DFT results

Compound, Case, Functional, Remark, Shift in C 1s binding energy from that of C bonded to 3 H and Al in gaseous trimethylaluminum (TMA) [eV], "Initial-state C 1s CLS (ref.: C bonded to 3 H and Al in gas-phase TMA, AlMe3) [eV]", Final-state (screening) part of the C 1s shift (relative to C bonded to 3 H and Al in gaseous AlMe3) [eV]
"dried a-SiO₂ with strained, exposed Si atoms and 1.4 free OH groups per nm²", "C atom (bonded to 3 H and Al; one of 2 alike) of intact adsorbed AlMe3, coverage 0.69 per nm²", r2SCAN ΔSCF on r2SCAN+rVV10 geometries, "not checked against measurements; one small patch, and a learned potential made the glass; the surface is metastable, as it has a lower form; partly dissociated, with a bond stretched by over 18%; at best metastable, as a reacted form is lower", 0.21, 0.85, -0.64